First-principles data

With r²SCAN with HSE06 band edges, we obtain for a zinc interstitial defect in rhombohedral BaTiO₃ (remark: a lower state may be missing; such peaks were too low in GaN) a peak emission energy Eem for hole capture at charge +1 (if radiative) of 2.89 eV.